Calculated properties

Q: What does PET-MAD-S 1.6 (machine-learned potential) give for a (110)-oriented MgYPt2 surface (space group P4/mmm) (t_film = 4.9 Å)?
A: The surface formation energy is 1.06 J m⁻².

Task: estimate the PET-OMat-S (machine-learned potential) result for Nb6SnPb (space group Pm-3).
Answer: ΔEf -0.03 eV per atom

Task: estimate the r2SCAN result for RhAsP (space group P2_1/c).
Answer: effective mass of electrons 1.87 m_e

Q: What does LDA give for BaMg5Au2 (space group Immm)?
A: The average DOS within approximately ±0.2 eV of the Fermi level is 0.579 states/eV per atom.

Q: What does PBEsol give for Sr3V2O8 (space group C2)?
A: The lowest zone-centre optic mode frequency (negative when imaginary) is -73.10 cm⁻¹.

Q: What does PBEsol give for a film with its surfaces parallel to the (100) planes of MgLaIrGe2 (approx. thickness 12 Å, Y instead of the outermost La)?
A: The average DOS within approximately ±0.2 eV of the Fermi level is 0.544 states/eV per atom.

Task: estimate the SevenNet-0 (machine-learned potential) result for a neutral magnesium antisite on the gallium site (Mg_Ga) in SrMg2AuGa (space group I4mm) (25-site supercell, all Δμ = 0 relative to the elemental phases).
Answer: E_form 0.89 eV

Task: estimate the r2SCAN result for Au substituting for Pd in PdAgZn2 (space group P4/mmm) (1 in 8).
Answer: average DOS within approximately ±0.4 eV of the Fermi level 0.306 states/eV per atom

Task: estimate the PBEsol result for TaNbMo2As8 (space group Pm).
Answer: average DOS within approximately ±0.4 eV of the Fermi level 0.354 states/eV per atom, Voigt–Reuss–Hill shear modulus 92.04 GPa, VRH-averaged elastic modulus E 228.8 GPa, frequency of the highest optical mode at Γ in the computed cell 293.6 cm⁻¹, formation energy referenced to the P2/m phases of NbMoAs4 and TaMoAs4 0.005 meV atom⁻¹ and Poisson's ratio from the Hill-averaged bulk and shear moduli 0.243

Q: What does r2SCAN give for a neutral missing selenium atom (v_Se) in CsMgAgSe2 (space group C2/m) (30-site supercell, all Δμ = 0 relative to the elemental phases)?
A: The E_form is 3.06 eV.

Q: What does BEEF-vdW give for a two-dimensional (2D) nanosheet of HfSe5 (space group Cmcm) (1-layer slab)?
A: The ΔEf is -0.60 eV per atom.

Task: estimate the r2SCAN result for Bi3SbO2S4 (space group Cm).
Answer: mean Bi–neighbor distance (3 nearest neighbors) 2.367 Å and mean Sb–neighbor distance (3 nearest neighbors) 2.611 Å

Q: What does PBEsol give for Nb substituting for Pt (4-fold site) in Pt2Si (space group P31m) (1 in 18) (remark: doubtful: a reported test of magnetic order or of stability may not show what is said of it)?
A: The doped-site bond distance d_avg, averaged over the 4 nearest neighbours is 2.575 Å and the ΔV/V (per-atom volumes) is 1.604 %.

Task: estimate the PBEsol+SOC result for monoclinic Li3VF6.
Answer: largest local magnetic moment (spin contribution) 1.846 μB and magnitude of the largest atomic orbital magnetic moment 0.150 μB

Task: estimate the GW (G₀W₀@r²SCAN) result for a neutral missing oxygen atom (v_O) (site 3 of 4) in Ba2YB2O6Cl (space group P2_1/m) (calculated in a cell of 48 atoms) (remark: doubtful).
Answer: calculated largest Eg near the Fermi energy 3.922 eV

Task: estimate the PET-OMat-S (machine-learned potential) result for tellurium on the bromine site (Te_Br) in LiBr (space group P4_2/mnm) (1 out of 16).
Answer: substitution energy 3.10 eV